When TlCr2Se4 [#10] is calculated with r2SCAN+rVV10, the density of electronic states at εF is 0.32 per eV per atom.

We ran r2SCAN+rVV10 shifted to the HSE06 gap on BiThNTe2 [P4/nmm] and found that its ordinary refractive index at 589 nm is 2.39 and its index of refraction along c at a wavelength of 589 nm is 4.23.

When CaY5Ag6 [#65] is calculated with r²SCAN, the optical absorption per unit volume of a small spherical particle in water between 400 and 700 nm is 37 μm²/μm³ and the optical absorption per unit volume of a small spherical particle in water between 700 and 1350 nm is 6.5 μm²/μm³.

We ran r²SCAN on Rh4Ge3As [Pm] and found that its unscreened plasma energy of the conduction electrons is 3.44 eV, its unscreened plasma energy (minimum over polarisation directions) is 1.74 eV, its lowest bulk plasmon energy is 20.17 eV, its solar-weighted absorptance of an optically thick sample is 51 %, its fraction of daylight transmitted by a 10-nm-thick film is 20 % and its hyperbolic bandwidth is 0.22 eV.

We ran r²SCAN on NiPtSb [#11] and found that its interband part of Im ε(ω) at a photon energy of 3 eV is 14 and its interband part of Im ε(ω) at a photon energy of 5 eV is 9.6.

We ran r²SCAN on Sc4RhZnGa2 [#166] and found that its computed energy gap is 0.00 eV.

When LiSn [P2/m] is calculated with r²SCAN, the ε1 at 633 nm is -13 and the dielectric loss factor ε″ at 633 nm wavelength is 18.

When Ca5Al3 [#140] is calculated with r²SCAN (remark: metallic, and in good metals electrons carry most of the heat), the B/G ratio is 1.69, the longitudinal sound velocity is 5.40 km s⁻¹, the transverse sound velocity is 3.11 km s⁻¹, the average speed of sound is 3.45 km s⁻¹, the θ_Debye is 326 K and the minimum lattice thermal conductivity is 0.65 W/(m K).

We ran r²SCAN on RbNd2CuS4 [Cmcm] and found that its centroid of the occupied S 3p PDOS (E_VBM = 0) is -2.70 eV.

When Pd15AuIn4 [P4/mmm] is calculated with r²SCAN, the optical absorption per unit volume of a small spherical particle in water between 400 and 700 nm is 19 μm²/μm³ and the optical absorption per unit volume of a small spherical particle in water between 700 and 1350 nm is 5.0 μm²/μm³.

We ran r2SCAN+rVV10 on Ca4BiAsBr2 [#10] and found that its computed smallest direct band-gap energy Eg,dir is 1.04 eV and its bandgap calculated with spin–orbit coupling (SOC) is 0.77 eV.

We ran HSE06 on K2NpPuTe4 [P2/m] and found that its computed energy gap is 1.72 eV.

When Sr2NiPd3Sb4 [#115] is calculated with r²SCAN, the R(450 nm) is 33 %, the R(550 nm) is 41 %, the R(633 nm) is 54 % and the R(650 nm) is 56 %.

When SrInAsO [#186] is calculated with HSE06, the computed energy gap is 1.72 eV.

When Cu3HfS4 [Amm2] is calculated with r²SCAN, the Cu 3d orbital occupancy per atom is 9.6, the centre of gravity of the occupied Cu 3d states with respect to the Fermi energy is -2.22 eV, the Hf 5d orbital occupancy per atom is 2.7, the S 3p orbital occupancy per atom is 4.8 and the centre of gravity of the occupied S 3p states with respect to the Fermi energy is -3.75 eV.

When K2FeCr2O8·2H2O [#2] is calculated with r2SCAN+U shifted to the HSE06 gap, the refractive index extrapolated to infinite wavelength is 1.99, the electronic dielectric constant is 3.96, the refractive index at a wavelength of 589 nm is 1.87, the zero-frequency electronic birefringence Δn(0) is 0.225, the optical birefringence at 589 nm is 0.513 and the threshold energy for direct absorption of 1 per micrometer is 1.87 eV.